Calculations on Fe₄Al₃CrO₁₂ (R3, #146) (substrate: sapphire(0001)) with r2SCAN+U yield a film strain on (0001) sapphire in the best-matching simple epitaxial relationship of 3.8 %, a film strain on (0001) sapphire for the best lattice match with symmetry preserved of 3.8 %, a misfit strain for the best simple symmetry-preserving match to sapphire(0001) of 3.8 %, a smallest supercell area matching sapphire(0001) to within 2% of 235 Å² and a strain energy on sapphire(0001) of 41.6 meV per atom.